Computed values

formula & system & method & remark & lower limit of log10 of the uptake rate on Mo(110) over that on H-terminated SiC (400 °C) & lower limit of log10 of the uptake rate on Mo(110) over that on H-terminated SiC (550 °C) & upper limit of log10 of the uptake rate on Mo(110) over that on H-terminated SiC (400 °C) & upper limit of log10 of the uptake rate on Mo(110) over that on H-terminated SiC (550 °C) \\
\hline
bare Mo(110) versus 4H-SiC(0001), with one H on each top Si atom & initial uptake of MoO2Cl2 after the inhibitor aniline (100 Pa; a layer with a one-molecule gap in each cell wherever it stays), precursor partial pressure 10 Pa & transition-state theory on rev-vdW-DF2//r2SCAN+rVV10 (no better than guessing on published processes) & this method missed its lab check on sticking probabilities; first steps on ideal surfaces, not a film's selectivity; the limits are for a further step that takes 1 s or no time; this approach missed its lab check on selectivity; uptake on Mo(110) may be too high & 11.6 & 10.3 & 13.5 & 14.1 \\